Computed values

With DFT-LDA, we obtain for rutile-phase TiO$_2$ containing 2 Al in place of Ti and 1 vacant O site per 16 formula units (lowest arrangement found, (101) film clamped to the lattice of RuO2, space group P1, the ideal rutile cell's axes) (remark: not checked against measurements; the rutile cell can't hold a distortion that may lower it; for one orientation of the dopants) a lattice parameter a of 4.565 Å, a cell parameter along the b axis of 4.430 Å, a cell parameter along the c axis of 2.923 Å, a formula unit volume V$_{fu}$ of 29.56 Å3 and a maximum lattice angle deviation from 90° of 1.0 °.

With ωB97M-V//ωB97X-D3(BJ), we obtain for the gas-phase oxidative addition Rh(acac)(cod) + NH3 → RhH(acac)(NH2)(cod) (acac: acetylacetonate, cod: 1,5-cyclooctadiene) (remark: this method missed its lab check on activation energies) an activation enthalpy at 298 K relative to the separated reactants on the singlet surface of 166.0 kJ/mol.

With rev-vdW-DF2, we obtain for the reaction H2* → 2 H* on Si-terminated tetragonal MoSi2(112) precovered with 12.1 Si per nm² (1.24 nm² cell) (remark: this method missed its lab check on clean surfaces' barriers; the surface itself rearranges; the layer rearranges into a lower form than its reference; it binds differently on the clean surface) a change in apparent activation energy relative to the clean surface, both measured from the gas phase of 0.00 eV.

With ωB97M-V/C-PCM//B3LYP-D4, we obtain for CH$_3$C(O)OOH + SiH(NH$_2$)$_3$ → CH$_3$COOH + Si(OH)(NH$_2$)$_3$ (in water) (undissociated molecules at 1 mol/L in pure water, no explicit solvent) (remark: checked against only a few measurements) a ΔG of reaction (25 °C) of -444.7 kJ/mol.

Calculations on the Co$_\text{B}$ defect in cubic BAs (charge -1, 3 unpaired electrons) with r2SCAN meta-GGA yield a Co displacement from the ideal lattice site of 0.00 Å.

With r2SCAN meta-GGA, we obtain for Co at the Σ13 symmetric tilt grain boundary of fcc Cu with boundary plane (320) and tilt axis [001] (substituting on the most open Cu site, one solute atom per 0.69 nm²) (remark: this method missed its lab check) a segregation energy from substitutional solution in bulk copper (negative when the solute is bound) of -0.01 eV.

With PBE0-D3(BJ)/SMD//B3LYP-D4, we obtain for attack by H$_2$O$_2$, with retention of its O–O bond, that ruptures the Ge–O bond of a GeCl$_3$-OGeH$_3$ cluster representing GeO$_2$ in aqueous medium (3 further explicit waters, etchant at 1 mol/L, associative path) (remark: this method missed its lab check; the change with temperature is unreliable) a log10 of the per-bond transition state theory rate in s⁻¹ at 80 °C in 1 M etchant of 2.3.

With RPBE, we obtain for interstitial-site O at the 70° asymmetric boundary joining (10 -6 -4 1) and (8 -6 -2 -9) grain surfaces in Ru (hcp) (site ranked 11 of 137 from the most stable by a learned potential, 0.99 solute atoms per nm²) (remark: not checked against measurements) a segregation energy vs. lowest-energy bulk site in Ru (E$_{seg}$ < 0: bound) of -2.05 eV.

Calculations on the homogeneous gas-phase silylation step SnCl$_4$ + SiHCl$_3$ → Sn(SiCl$_3$)Cl$_3$ + HCl with transition-state theory with Eckart tunneling on CCSD(T)//ωB97X-D3(BJ) (remark: not checked against measurements; its basis overbinds saddles with such heavy atoms, so the barrier is probably too low) yield a log10 of the high-pressure-limit rate constant (cm³ molecule⁻¹ s⁻¹) at 100 °C of -46.0, a log10 of the high-pressure-limit rate constant (cm³ molecule⁻¹ s⁻¹) at 200 °C of -39.4, a log10 of the high-pressure-limit rate constant (cm³ molecule⁻¹ s⁻¹) at 300 °C of -35.0 and a log10 of the high-pressure-limit rate constant (cm³ molecule⁻¹ s⁻¹) at 400 °C of -32.0.

Calculations on an In atom (neighbours O at 2.10, 2.11, 2.14, 2.19 and 2.33 Å; nearest metal Zn at 2.90 Å; 1.91 Å from the defect) at an O vacancy (charge +1; the missing O was bonded to 2 In, 1 Ga and 1 Zn; nearest metals In at 1.7 Å, In at 1.9 Å, Ga at 2.2 Å, Zn at 3.0 Å and Ga at 3.4 Å) in amorphous indium gallium zinc oxide with an atomic ratio of In:Ga:Zn = 3:1:2 with LAK on r2SCAN geometries (remark: not checked against measurements; a learned potential made the glass; it may ionize in a larger cell; the isotropic part lacks core polarization; this form is never the stable one in HSE06) yield a ¹¹⁵In hyperfine tensor average (A$_{xx}$ + A$_{yy}$ + A$_{zz}$)/3 of 918 MHz, a principal value of A(¹¹⁵In) with the smallest magnitude of 868 MHz, a ¹¹⁵In A-tensor principal value (middle by absolute value) of 871 MHz and a ¹¹⁵In HFCC (largest-magnitude principal component) of 1015 MHz.

Calculations on a single gas-phase pair of neutral Sb and Ba atoms (lowest electronic state found, relative to the separate atoms) with scalar-relativistic MP2 (remark: not checked against measurements) yield an interatomic potential at 1 Å of 330.3 eV, an interatomic potential at 1.1 Å of 221.2 eV, an interatomic potential at 1.2 Å of 151.9 eV, an interatomic potential at 1.3 Å of 106.3 eV, an interatomic potential at 1.4 Å of 74.98 eV and an interatomic potential at 1.5 Å of 52.83 eV.

With r2SCAN meta-GGA, we obtain for interstitial H near the interface of amorphous SiO2 on amorphous InGaZnO4 (model 2) (5.1 Å into the amorphous InGaZnO4 from interface 2, bonded to 1 O at charge +1, bonded to 1 Ga at charge -1) (remark: one site in one model; shallow levels aren't counted) a charge state stable throughout the band gap of amorphous InGaZnO$_4$ of 1 e.